DFT results

[DFT-PBEsol] WC-type NbN [P-6m2], (11-20) surface, 8.8 Å film: surface energy σ = 3.22 J/m2
[DFT-PBEsol] Sn2Ni3Ag2 [C2/m, no. 12], (001)-oriented surface, 10.0 Å film: surface energy σ = 1.23 J/m2
[DFT (LDA)] In2Au [Fm-3m, no. 225], (111)-oriented surface, 11.6 Å film (remark: doubtful: it includes the strain energy of another functional's geometry): surface energy σ = 0.76 J/m2
[CHGNet 0.3.0 (machine-learned potential)] ordered Hf0.5Zr0.5O2 [P21/m, no. 11], (010)-oriented surface, 3.6 Å film: surface energy σ = 0.69 J/m2
[DFT-PBE] ordered AlAs0.4Sb0.6 [I-4m2, no. 119], (100)-oriented surface, 8.5 Å film (remark: doubtful: it includes the strain energy of another functional's geometry): surface energy σ = 0.56 J/m2
[DFT-PBEsol] ordered Hf0.5Ti0.5Si2 [Amm2, no. 38], (010)-oriented surface, 7.2 Å film: surface energy σ = 2.17 J/m2
[MACE-MPA-0 (machine-learned potential)] PbNa [P4/mmm, no. 123], (110)-oriented surface, 4.8 Å film: surface energy σ = 0.22 J/m2
[SevenNet-0 (machine-learned potential)] B2 ScMg [Pm-3m, no. 221], (110)-oriented surface, 12.6 Å film: surface energy σ = 0.85 J/m2
[RPBE] karrooite (MgTi2O5) [Cmcm], (001) surface, 5.1 Å film (remark: doubtful: it includes the strain energy of another functional's geometry): surface energy σ = 0.96 J/m2
[DFT-PBE] covellite CuS [P63/mmc], (0001) surface, 21.6 Å film (remark: doubtful: it includes the strain energy of another functional's geometry): surface energy σ = 0.62 J/m2
[vdW-DF-C09] V2Nb3TaC6 [C2/m, no. 12], (100)-oriented surface, 13.8 Å film (remark: doubtful: it includes the strain energy of another functional's geometry): surface energy σ = 3.58 J/m2
[DFT (LDA)] HfCaRb2Se4 [C2/m, no. 12], (010)-oriented surface, 6.1 Å film (remark: doubtful: it includes the strain energy of another functional's geometry): surface energy σ = 0.68 J/m2
[PBE+D3] KCaCO3F [P-6m2], (11-20) surface, 12.7 Å film (remark: doubtful: it includes the strain energy of another functional's geometry): surface energy σ = 0.58 J/m2
[SevenNet-l3i5 (machine-learned potential)] ZrCuSiAs [P4/nmm], (100) surface, 7.3 Å film: surface energy σ = 1.37 J/m2
[DFT (LDA)] B1 yttrium nitride, (001)-oriented surface, 7.3 Å film (remark: doubtful: it includes the strain energy of another functional's geometry): surface energy σ = 1.30 J/m2
[rev-vdW-DF2] indium antimonide, (110)-oriented surface, 4.6 Å film (remark: doubtful: it includes the strain energy of another functional's geometry): surface energy σ = 0.41 J/m2
[rev-vdW-DF2] Ti2RuCu [P4/mmm], (110) surface, 6.5 Å film (remark: doubtful: it includes the strain energy of another functional's geometry): surface energy σ = 2.15 J/m2
[DFT-PBE] Li4NF [I41/a, no. 88], (001)-oriented surface, 9.8 Å film (remark: doubtful: it includes the strain energy of another functional's geometry): surface energy σ = 0.70 J/m2
[DFT-r2SCAN] CrSi [P213], (001) surface, 9.1 Å film (remark: doubtful: it includes the strain energy of another functional's geometry): surface energy σ = 2.28 J/m2
[DFT-PBEsol] Pb3S2Se [P-3m1, no. 164], (10-10)-oriented surface, 7.3 Å film: surface energy σ = 0.41 J/m2
[Stillinger-Weber (force field)] ordered CdS0.5Se0.5 [P3m1, no. 156], (11-20)-oriented surface, 10.5 Å film: surface energy σ = 0.84 J/m2
[DFT-PBEsol] SnAuNi2 [Cmcm, no. 63], (001)-oriented surface, 8.6 Å film: surface energy σ = 1.27 J/m2
[DFT-r2SCAN] Al6CuPt2 [I4/mmm, no. 139], (100)-oriented surface, 8.3 Å film: surface energy σ = 1.49 J/m2
[MACE-MPA-0+D3(BJ) (machine-learned potential)] orthorhombic SrSnO3 [Pnma], (100) surface, 5.8 Å film: surface energy σ = 1.29 J/m2